Crystal  Space group  Case  Theory  Remark  Defect formation energy [eV]
Rb4PbBr6  R-3c  neutral Rb vacancy (6-fold site), 44-atom cell, from the pure elements  PBEsol  -  3.97
Ta₇Cr  R3̄m, No. 166  neutral Ta vacancy defect (site 1 of 3), supercell size: 32 atoms, chemical potential limit: Cr-rich  HSE06  doubtful: it includes the strain energy of another functional's geometry  3.71
SrLaTeSe  R3m  neutral Te vacancy, 28-atom cell, from the pure elements  PET-OMat-S (machine-learned potential)  -  4.11
SrAg₉Zn₃  P1̄, No. 2  neutral Sr self-interstitial, relative to the pure elements, supercell of 26 atoms  PBEsol  doubtful: the cell, or its vacuum, may be too small for this result  1.80
K₂YBiS₄  P2/m, No. 10  neutral K vacancy defect (site 1 of 2), relative to the pure elements, supercell of 32 atoms  HSE06  doubtful: it includes the strain energy of another functional's geometry  3.49
Zr3Ta2Ti3Si8  Pm  neutral Ti vacancy (site 3 of 3), 32-atom cell, from the pure elements  rMS-RPBEl  doubtful: it includes the strain energy of another functional's geometry  2.79
Mg₃Hf₂TaN₆  C2/m, No. 12  neutral Hf vacancy defect, relative to the pure elements, supercell of 36 atoms  HSE06  doubtful: it includes the strain energy of another functional's geometry  5.79
V₂MoAu  P4/mmm, No. 123  neutral vanadium-on-Mo antisite defect, relative to the pure elements, supercell of 32 atoms  HSE06  doubtful: it includes the strain energy of another functional's geometry  -0.08
Zr4CuC2N  R-3m  neutral C-on-N antisite, 32-atom cell, from the pure elements  PET-OMat-S (machine-learned potential)  -  1.84
MgPtSn  F-43m  neutral Mg vacancy, 24-atom cell, from the pure elements  MS2  doubtful: it includes the strain energy of another functional's geometry  2.50
Y₄Ag₂InGa  R3̄m, No. 166  neutral Ga-on-Y antisite defect (14-fold site), relative to the pure elements, supercell of 32 atoms  HSE06  doubtful: it includes the strain energy of another functional's geometry  1.17
TaNbMo₂P₄  P3m1, No. 156  neutral P vacancy defect (site 7 of 8), relative to the pure elements, supercell of 48 atoms  PBEsol  -  4.10
Pb₇S₃Se₄  C2/m, No. 12  neutral S-on-Se antisite defect (site 2 of 2), relative to the pure elements, supercell of 42 atoms  r²SCAN  -  0.00
CaCu₂Al  R3̄m, No. 166  neutral H interstitial, relative to the pure elements, supercell of 32 atoms  PET-OMat-S (machine-learned potential)  -  -0.24
Ba2PdAu3Ga4  P-4m2  neutral Ba vacancy, 30-atom cell, from the pure elements  PBEsol  -  3.35
InGa₂Al₃P₆  P3m1, No. 156  neutral In vacancy defect, relative to the pure elements, supercell of 48 atoms  PBEsol+D3(BJ)  doubtful: it includes the strain energy of another functional's geometry  3.78